crystal & space group & system & method & remark & hole effective mass (harmonic mean over directions) [m₀] \\
\hline
γ-Si3N4 & Fd-3m & -1.6% biaxial strain in the (110) plane & DFT (PBEsol) & doubtful & 0.692 \\